DFT results

[r2SCAN meta-GGA] Zr₂PtSi₂ (Immm, orthorhombic): B_0 = 175 GPa